DFT results

rhombohedral BiZnAsO (No. 166) by SevenNet-0 (machine-learned potential) → isotropic shear modulus μ (Hill approximation) 15.64 GPa, Young's modulus E in the Hill approximation 43.80 GPa, elastic stiffness c11 102.6 GPa, elastic stiffness c12 68.15 GPa, elastic stiffness c13 49.85 GPa, elastic stiffness c33 120.6 GPa
trigonal Cd4Hg4S7Se (No. 156) by Stillinger-Weber (force field) → isotropic shear modulus μ (Hill approximation) 31.06 GPa, Young's modulus E in the Hill approximation 80.14 GPa, elastic stiffness c11 107.3 GPa, elastic stiffness c12 43.59 GPa, elastic stiffness c13 39.63 GPa, elastic stiffness c33 112.2 GPa
tetragonal Ta2NbRu2Cu (No. 99) by PET-OMat-S (machine-learned potential) (remark: doubtful: it relaxed to a cell whose proportions differ from the given one's by over 8%) → isotropic shear modulus μ (Hill approximation) 55.33 GPa, Young's modulus E in the Hill approximation 152.9 GPa, elastic stiffness c11 268.5 GPa, elastic stiffness c12 193.8 GPa, elastic stiffness c13 196.0 GPa, elastic stiffness c33 232.2 GPa
monoclinic Y2Cu2Te3S (No. 8) by DFT (PBEsol) → isotropic shear modulus μ (Hill approximation) 30.92 GPa, Young's modulus E in the Hill approximation 79.72 GPa, highest Gamma-point phonon wavenumber of the calculated cell 303.4 cm^-1, enthalpy of mixing ΔH_mix from the P3m1 end members YCuS2 and YCuTe2 39.03 meV/atom, VRH Poisson's ratio 0.289, polycrystalline longitudinal sound velocity 4.142 km s⁻¹
orthorhombic LaNi2Ga5 (No. 71) by SevenNet-l3i5 (machine-learned potential) → isotropic shear modulus μ (Hill approximation) 23.84 GPa, Young's modulus E in the Hill approximation 65.64 GPa, highest Gamma-point phonon wavenumber of the calculated cell 288.6 cm^-1, VRH Poisson's ratio 0.377, polycrystalline longitudinal sound velocity 4.052 km s⁻¹, S-wave velocity of the polycrystalline material 1.803 km s⁻¹
cubic NbV3C4 (No. 221) by GFN1-xTB (tight binding) → isotropic shear modulus μ (Hill approximation) 113.8 GPa, Young's modulus E in the Hill approximation 294.2 GPa, elastic stiffness c11 486.1 GPa, elastic stiffness c12 110.2 GPa, elastic stiffness c44 80.42 GPa, VRH Poisson's ratio 0.292
rhombohedral BaSrAgZn (No. 160) by SevenNet-l3i5 (machine-learned potential) → isotropic shear modulus μ (Hill approximation) 6.00 GPa, Young's modulus E in the Hill approximation 16.03 GPa, elastic stiffness c11 53.62 GPa, elastic stiffness c12 27.50 GPa, elastic stiffness c13 8.15 GPa, elastic stiffness c33 10.03 GPa
MgTiPtPd (F-43m) by EAM (force field) → isotropic shear modulus μ (Hill approximation) 32.46 GPa, Young's modulus E in the Hill approximation 90.98 GPa, elastic stiffness c11 163.5 GPa, elastic stiffness c12 148.6 GPa, elastic stiffness c44 76.23 GPa, VRH Poisson's ratio 0.401
rhombohedral MnCoF6 (No. 148) by DFT (PBEsol) (remark: not the ground state) → isotropic shear modulus μ (Hill approximation) 34.82 GPa, Young's modulus E in the Hill approximation 75.04 GPa, elastic stiffness c11 66.46 GPa, elastic stiffness c12 -15.97 GPa, elastic stiffness c13 26.68 GPa, elastic stiffness c33 98.44 GPa
orthorhombic B5N3P2 (No. 44) by DFT (PBEsol) → isotropic shear modulus μ (Hill approximation) 228.5 GPa, Young's modulus E in the Hill approximation 524.5 GPa, VRH Poisson's ratio 0.148, estimated Vickers hardness (empirical correlation) 34.50 GPa, polycrystalline longitudinal sound velocity 12.92 km s⁻¹, S-wave velocity of the polycrystalline material 8.309 km s⁻¹
Sr6Te3S2Se (C2) by PET-OMAD-S (machine-learned potential) → isotropic shear modulus μ (Hill approximation) 25.55 GPa, Young's modulus E in the Hill approximation 63.47 GPa, highest Gamma-point phonon wavenumber of the calculated cell 208.6 cm^-1, enthalpy of mixing ΔH_mix from the C2/m end members Sr6S5Se and Sr6Te5Se 31.80 meV/atom, VRH Poisson's ratio 0.242, polycrystalline longitudinal sound velocity 4.045 km s⁻¹
BaMgAu2Ga (I-4m2) by PET-OMat-S (machine-learned potential) → isotropic shear modulus μ (Hill approximation) 15.03 GPa, Young's modulus E in the Hill approximation 40.88 GPa, elastic stiffness c11 65.98 GPa, elastic stiffness c12 41.23 GPa, elastic stiffness c13 41.28 GPa, elastic stiffness c33 59.86 GPa
cubic CaTeF6 (No. 225) by SevenNet-0 (machine-learned potential) → isotropic shear modulus μ (Hill approximation) 19.78 GPa, Young's modulus E in the Hill approximation 53.25 GPa, elastic stiffness c11 137.1 GPa, elastic stiffness c12 18.04 GPa, elastic stiffness c44 7.36 GPa, VRH Poisson's ratio 0.346
trigonal Ga3Al3As2Sb4 (No. 156) by PET-MAD-S 1.6 (machine-learned potential) → isotropic shear modulus μ (Hill approximation) 31.01 GPa, Young's modulus E in the Hill approximation 78.08 GPa, elastic stiffness c11 97.07 GPa, elastic stiffness c12 35.25 GPa, elastic stiffness c13 25.54 GPa, elastic stiffness c33 120.1 GPa
trigonal Zr6CN5 (No. 162) by PET-MAD-S 1.6 (machine-learned potential) → isotropic shear modulus μ (Hill approximation) 157.2 GPa, Young's modulus E in the Hill approximation 386.6 GPa, elastic stiffness c11 462.5 GPa, elastic stiffness c12 115.1 GPa, elastic stiffness c13 117.8 GPa, elastic stiffness c33 517.5 GPa
monoclinic Nb3CuRh2 (No. 12) by PET-OMat-S (machine-learned potential) → isotropic shear modulus μ (Hill approximation) 57.64 GPa, Young's modulus E in the Hill approximation 157.5 GPa, highest Gamma-point phonon wavenumber of the calculated cell 252.6 cm^-1, enthalpy of mixing ΔH_mix from the P2/m end members NbRh and NbCu -12.78 meV/atom, VRH Poisson's ratio 0.367, polycrystalline longitudinal sound velocity 5.327 km s⁻¹